Simulation summary

thermal ALD of nickel films on Ni(111) from NiCl$_2$, with NH$_3$ as the second reactant, doses: 10 Pa for 2 s then 100 Pa for 10 s, with 5 s purges by a mean-field microkinetic model on optB88-vdW//rev-vdW-DF2 (worse than guessing on published processes) (remark: this model missed its lab check; growth may be false or begin too cold, as the functionals may put it too far downhill; saturation is unsure, as dense layers rebuild the surface; unlimited, CVD-like growth from an endless supply of gas) -> net Ni growth per cycle (400 °C) 2.6 atoms/nm²
thermal ALD of NiSi on Ni/Si-terminated NiSi(010) (axes b < a < c) from NiCp2, then SiH3Cl, doses: 10 Pa for 2 s then 100 Pa for 10 s, with 5 s purges by a mean-field microkinetic model on optB88-vdW//rev-vdW-DF2 (worse than guessing on published processes) (remark: this model missed its lab check; growth from the precursor alone may be false; the model has no sink for the precursor's carbon, so any that stays limits growth; some by-products' volatility is assumed; no growth of NiSi, with solid SiC favoured; that may be false, as this functional puts deposition too far uphill; a gap in growth may be false, as a full layer can jam in the model) -> net Ni growth per cycle (300 °C) 0.00 atoms/nm², net Si growth per cycle (300 °C) 0.0066 atoms/nm², net Ni growth per cycle (400 °C) 0.086 atoms/nm², net Si growth per cycle (400 °C) 0.17 atoms/nm²